DFT results

With DFT-PBEsol, we obtain for ScInN2 [Pmc21] a harmonic average of the effective mass of holes over crystal directions of 1.592 m₀, a Hill shear modulus of 43.58 GPa, a Hill-averaged Young's modulus of 118.4 GPa, a Hill-averaged Poisson ratio of 0.358, a polycrystalline P-wave velocity of 6.114 km/s and an aggregate shear-wave velocity VS of 2.874 km/s.

With r2SCAN+rVV10, we obtain for RbCoBiCl6 [P312, No. 149] (remark: doubtful) a harmonic average of the effective mass of holes over crystal directions of 3.794 m₀.

With DFT-PBEsol, we obtain for RbAuS2 [P4/mbm, No. 127] (remark: doubtful) a harmonic average of the effective mass of holes over crystal directions of 7.174 m₀.

Calculations on BaMg2P2O8 [P-3, No. 147] with BEEF-vdW (remark: doubtful) yield a harmonic average of the effective mass of holes over crystal directions of 7.224 m₀.

Calculations on NaBaSrO6I [F-43m, No. 216] with DFT-PBEsol (remark: doubtful) yield a harmonic average of the effective mass of holes over crystal directions of 1.493 m₀.

Calculations on LaYbH2O4 [Pm, No. 6] with DFT-HSE06 yield a harmonic average of the effective mass of holes over crystal directions of 1.890 m₀.

With BEEF-vdW, we obtain for CaBiS2Cl [C2/m, No. 12] a harmonic average of the effective mass of holes over crystal directions of 1.989 m₀.

Calculations on BaPdO3 [P63mc] with vdW-DF-cx (remark: doubtful) yield a harmonic average of the effective mass of holes over crystal directions of 3.242 m₀.

With DFT-PBEsol, we obtain for SnHg3Se4 [Pmn2_1, No. 31] (remark: doubtful) a harmonic average of the effective mass of holes over crystal directions of 0.673 m₀.

With v2-sregTM, we obtain for K4Au4SeS7 [Imm2] a harmonic average of the effective mass of holes over crystal directions of 2.244 m₀.

Calculations on Ca4HfPtO8 [P2/m, No. 10] with r2SCAN+rVV10 (remark: doubtful) yield a harmonic average of the effective mass of holes over crystal directions of 4.282 m₀.

With DFT-r2SCAN, we obtain for Mg2Pb3Se3Te2 [Imm2, No. 44] (remark: doubtful) a harmonic average of the effective mass of holes over crystal directions of 0.452 m₀.

With r2SCAN+rVV10, we obtain for Pb3SnO6 [R-3, No. 148] a harmonic average of the effective mass of holes over crystal directions of 1.302 m₀.

Calculations on Zn4HgSeTe4 [P1] with vdW-DF-cx yield a harmonic average of the effective mass of holes over crystal directions of 0.167 m₀.

With DFT (LDA), we obtain for a sheet of ZrSe2 [P63mc] (3 layers) a harmonic average of the effective mass of holes over crystal directions of 0.168 m₀.

With DFT-r2SCAN, we obtain for SrHN [Cmcm] a harmonic average of the effective mass of holes over crystal directions of 0.609 m₀.

Calculations on RbNbCl6 [R-3, No. 148] with DFT-HSE06 (remark: doubtful) yield a harmonic average of the effective mass of holes over crystal directions of 2.307 m₀.

With r2SCAN+rVV10, we obtain for a sheet of LiCrBr4 [P2/m] (2 layers) a harmonic average of the effective mass of holes over crystal directions of 0.856 m₀ and a largest local magnetic moment (spin contribution) of 2.954 Bohr magnetons.

Calculations on HgZnCd2S4 [Amm2, No. 38] with DFT-PBEsol yield a harmonic average of the effective mass of holes over crystal directions of 0.231 m₀, a Hill shear modulus of 19.61 GPa, a Hill-averaged Young's modulus of 53.38 GPa, a frequency of the highest optical mode at Γ in the computed cell of 307.8 cm⁻¹, a mixing energy relative to HgZn3S4 and HgCd3S4 in the Amm2 structure of 12.58 meV/atom and a Hill-averaged Poisson ratio of 0.361.

Calculations on SrMg2Sb2O8 [P-3, No. 147] with DFT-HSE06 (remark: doubtful) yield a harmonic average of the effective mass of holes over crystal directions of 6.411 m₀.

With r2SCAN+D4, we obtain for SbSeCl [R-3m, No. 166] a harmonic average of the effective mass of holes over crystal directions of 0.852 m₀.

With r2SCAN+rVV10, we obtain for an isolated sheet of Sn2Pt2SSe7 [Cm, No. 8] (2-layer-thick film) a harmonic average of the effective mass of holes over crystal directions of 0.432 m₀.

With r2SCAN+D3(BJ), we obtain for an isolated sheet of tungstenite (tungsten disulphide) [P6_3/mmc, No. 194] (2-layer-thick film) a harmonic average of the effective mass of holes over crystal directions of 0.919 m₀.

With DFT (LDA), we obtain for an isolated sheet of BiInSb2Se6 [Cm, No. 8] (layer count 1) a harmonic average of the effective mass of holes over crystal directions of 0.759 m₀.

With DFT (LDA), we obtain for Mg3Se2Te [Cc, No. 9] (remark: doubtful) a harmonic average of the effective mass of holes over crystal directions of 0.883 m₀.

Calculations on YNbN2O [Pmc21] with DFT-PBEsol yield a harmonic average of the effective mass of holes over crystal directions of 0.897 m₀, a Hill shear modulus of 67.35 GPa, a Hill-averaged Young's modulus of 179.4 GPa, a Hill-averaged Poisson ratio of 0.332, a polycrystalline P-wave velocity of 6.753 km/s and an aggregate shear-wave velocity VS of 3.390 km/s.

With DFT-PBEsol, we obtain for Ir2As2TeSe [P21] a harmonic average of the effective mass of holes over crystal directions of 0.374 m₀, a Hill shear modulus of 99.11 GPa, a Hill-averaged Young's modulus of 247.7 GPa, a frequency of the highest optical mode at Γ in the computed cell of 266.7 cm⁻¹, a median energy of optical transitions of 3.462 eV and a mixing energy relative to IrAsTe and IrAsSe in the P213 structure of 26.27 meV/atom.

With DFT-r2SCAN, we obtain for Rb2InBiBr4Cl2 [P1] a harmonic average of the effective mass of holes over crystal directions of 0.247 m₀ and a mixing energy relative to Rb2InBiCl6 and Rb2InBiBr6 in the R3 structure of 0.497 meV/atom.

With DFT (LDA), we obtain for NaAlP2Se6 [C2, No. 5] a harmonic average of the effective mass of holes over crystal directions of 1.138 m₀.

With DFT-r2SCAN, we obtain for KLiZnTe2 [C2/m, No. 12] a harmonic average of the effective mass of holes over crystal directions of 0.478 m₀.

With DFT-PBEsol, we obtain for YAgSn2S4 [P2/m] (remark: doubtful) a harmonic average of the effective mass of holes over crystal directions of 0.253 m₀.

Calculations on Sc2Ga3AlN6 [C2/m, No. 12] with HISS+SOC (remark: doubtful) yield a harmonic average of the effective mass of holes over crystal directions of 0.621 m₀.